Calculated properties

MgAgZn2 (Cmmm) was studied in MACE-MPA-0 (machine-learned potential), where its formation enthalpy equals -0.1 eV per atom.
Cs5HBr4 (C2/m) was studied in AM05 (remark: doubtful: it includes the strain energy of another functional's geometry), where its formation enthalpy equals -1.5 eV per atom.
Within SCAN, Ba6In2ON (Fm-3m) is found to have a formation enthalpy of -1.0 eV per atom.
Zr2Zn2AlIn3 (Fmmm) was studied in LDA (remark: doubtful: it includes the strain energy of another functional's geometry), where its formation enthalpy equals -0.4 eV per atom.
Within GGA-PBEsol, pyrite-type zinc peroxide is found to have a formation enthalpy of -0.8 eV per atom. In experiments on ZnO2 (Pa-3), the formation enthalpy is -300 kJ/mol.
Within LDA, Lu2Hf2O5Se2 (I4/mmm) is found to have a formation enthalpy of -3.3 eV per atom.
silver zinc phosphate (I-4) was studied in GGA-PBEsol, where its formation enthalpy equals -1.6 eV per atom.
half-Heusler LaPdBi was studied in RPA@r2SCAN, where its formation enthalpy equals -1.1 eV per atom.
ZnNi2Ga (P4/mmm) was studied in SevenNet-l3i5 (machine-learned potential) (remark: doubtful: it relaxed to a cell whose proportions differ from the given one's by over 8%), where its formation enthalpy equals -0.3 eV per atom.
Within r2SCAN+rVV10, ordered SnSe0.25Te1.75 (Cm) is found to have a formation enthalpy of -0.1 eV per atom.
RbKCdS2 (I-4m2) was studied in HSE, where its formation enthalpy equals -0.8 eV per atom.
Within AM05, TaNi2 (P6/mmm) is found to have a formation enthalpy of -0.2 eV per atom.
Within r²SCAN, BaEuIr2Ge6 (Amm2) is found to have a formation enthalpy of -0.6 eV per atom.
TiVCr4 (F-43m) was studied in GGA-PBEsol, where its formation enthalpy equals 0.0 eV per atom.
Within HSE, Ba2LiAuAs2 (P-6m2) is found to have a formation enthalpy of -1.1 eV per atom.
Within RPA@r2SCAN, Li2CuSbS4 (I-4) is found to have a formation enthalpy of -0.8 eV per atom.
Within GGA-PBEsol, Li3TbBi2 (P-3m1) is found to have a formation enthalpy of -0.7 eV per atom.
Within LDA, ordered HgS0.5Te0.5 (I-42d) is found to have a formation enthalpy of -0.3 eV per atom.
AuTaO3 (R-3c) was studied in GGA-PBEsol, where its formation enthalpy equals -1.7 eV per atom.
Cu3Al (P63/mmc) was studied in vdW-DF3-opt2 (remark: doubtful: it includes the strain energy of another functional's geometry), where its formation enthalpy equals -0.2 eV per atom. In the lab, Cu3Al (phase not stated) shows a formation enthalpy of -16.8 kcal/mol (298 K).
Within r²SCAN, Ca4IrRhAg2N2 (I4/mmm) is found to have a formation enthalpy of -0.6 eV per atom.
HfRuCuSi2 (I-4m2) was studied in AM05, where its formation enthalpy equals -0.6 eV per atom.
Within optB88-vdW, CaMoN2 (P63/mmc) (remark: doubtful: it includes the strain energy of another functional's geometry) is found to have a formation enthalpy of -1.4 eV per atom.
FrTl2NbSe4 (I-42m) was studied in mBEEF, where its formation enthalpy equals -0.8 eV per atom.
Within GGA-PBEsol, KLi2SbS4 (I-42m) is found to have a formation enthalpy of -0.9 eV per atom.
Within LAK, Ca2MgN6C6O6 (R-3) (remark: doubtful: it includes the strain energy of another functional's geometry) is found to have a formation enthalpy of -1.4 eV per atom.
HgAlSBr (Cm) was studied in MACE-MPA-0 (machine-learned potential) (remark: doubtful: it relaxed to a cell whose proportions differ from the given one's by over 8%), where its formation enthalpy equals -0.9 eV per atom.
Within HSE, LiAgAl2Te4 (I-4) is found to have a formation enthalpy of -0.7 eV per atom.
Within BEEF-vdW, CaAu2Si (R-3m) is found to have a formation enthalpy of -0.4 eV per atom.
Within BEEF-vdW, lithium gallium sulfide (I-42d) is found to have a formation enthalpy of -1.1 eV per atom.
Within optB86b-vdW, WCuPtNi (I-4m2) is found to have a formation enthalpy of 0.0 eV per atom.
Cu2HgSiS2Se2 (Fmm2) was studied in r²SCAN, where its formation enthalpy equals -0.4 eV per atom.